AuC₂Pd₅ [#5], same cell size and shape as NiPd₅C₂ by HSE03 => average DOS within approximately ±0.2 eV of the Fermi level 0.255 states/eV per atom
C₅FeO₅ [#15] by LDA+U => electron effective mass 3.88 mₑ
C₆H₈Cl₂N₂Pd [#13], (010)-plane biaxial strain: +1% by r²SCAN+rVV10 (remark: doubtful) => directional harmonic mean hole mass ⟨1/mh*⟩⁻¹ 1.159 mₑ
AsGaNa [#12] by r²SCAN => mass per unit volume 4.250 g/cc, avg. NN distance rNN 2.638 Å, cell parameter a 10.10 Å, cell length b 3.908 Å, c lattice constant 7.617 Å, β (conventional cell) 119.4 °
C₄Mo₃Nb [#42] by PBEsol => calculated band gap 0.0 eV
diiron carbide [#140] by PBEsol+SOC => average DOS within approximately ±0.2 eV of the Fermi level 0.917 states/eV per atom, largest local spin magnetic moment μ_spin 1.635 Bohr magnetons, magnitude of the largest atomic orbital magnetic moment 0.026 Bohr magnetons
Pt₃Sb₄Sr₂ [#115] by PBEsol => formation energy per atom -0.7 eV atom⁻¹
Cu₄MnSeTe₃ [#8] by SOGGA11 => total magnetic moment per atom 0.3 μ_B/atom